First-principles data

| Formula | Symmetry | Method | Result |
|---|---|---|---|
| trigonal Sc-Pd-Au-Zn compound ScPd₂AuZn₂ | P3̄m1 | r²SCAN | ρ × λ (worst axis) 9.96 ×10⁻¹⁶ Ω m² |
| orthorhombic Tb-Pt-Ga compound Tb₃Pt₂Ga₉ | Immm | r²SCAN | ρ × λ (worst axis) 35.3 ×10⁻¹⁶ Ω m² |
| monoclinic Rb-Au-Tl compound RbAu₂Tl₂ | C2/m | r²SCAN | ρ × λ (worst axis) 35.8 ×10⁻¹⁶ Ω m² |
| Ca2NiRuO6 | C2/m | r2SCAN+U | ρ × λ (worst axis) 47.9 ×10⁻¹⁶ Ω m²; spin polarization P of the electric current 100 % |
| V4ZnInC2 | P-6m2 | r²SCAN | ρ × λ (worst axis) 25.8 ×10⁻¹⁶ Ω m² |
| orthorhombic vanadium chromium silicide (V₂Cr₃Si₃) | Ibam | r²SCAN | ρ × λ (worst axis) 36.4 ×10⁻¹⁶ Ω m² |
| hexagonal Y-Rh-Pt-Sn compound Y₃Rh₂PtSn₃ | P6̄2m | r²SCAN | ρ × λ (worst axis) 32.9 ×10⁻¹⁶ Ω m² |
| tetragonal Sc-In-Sn compound Sc₁₂In₃Sn | P4/mmm | r²SCAN | ρ × λ (worst axis) 32.4 ×10⁻¹⁶ Ω m²; spin polarization P of the electric current 28 % |
| tetragonal Ag-Zn-In compound AgZnIn₄ | P4/mmm | r²SCAN | ρ × λ (worst axis) 12.1 ×10⁻¹⁶ Ω m² |
| orthorhombic La-Y-Al compound LaY₃Al₂ | Pmc2₁ | r²SCAN | ρ × λ (worst axis) 34.1 ×10⁻¹⁶ Ω m² |
| monoclinic V-Pd-Au compound V₂Pd₄Au₃ | C2/m | r²SCAN | ρ × λ (worst axis) 31.3 ×10⁻¹⁶ Ω m² |
| Sc2W2Si2C | C2/m | r²SCAN | ρ × λ (worst axis) 43.0 ×10⁻¹⁶ Ω m² |